Computed values

Hf5RhSb2 (I4/mcm), (101) surface, 4.9 Å film by PET-MAD-S 1.6 (machine-learned potential) => specific surface energy 1.48 J/m^2
Au-Cu compound Au3Cu2 (#12) by r2SCAN+SOC => D(E) averaged from about 0.2 eV below to about 0.2 eV above EF 0.278 states/eV per atom